Computed values

We ran G0W0 from r2SCAN, with the vacuum from r2SCAN on the (100) surface of pseudocubic Si3P4 (P-43m) and found that its quasiparticle ionisation energy (IE) from G_0W_0 is 5.89 eV and its G0W0 electron affinity is 4.73 eV.